Simulation summary

crystal, case, method, remark, surface stress component parallel to the 3.77 Å lattice vector (positive = tensile) [N/m], surface stress perpendicular to the 3.77 Å cell edge (tensile positive) [N/m], magnitude of the surface stress fxy (x along the 3.77 Å cell edge) [N/m]
6-cation-layer unsupported (100) slab of anatase TiO2 (space group I41/amd), zero adsorbate coverage, r2SCAN+rVV10, not checked against measurements, 2.20, 0.83, 0.00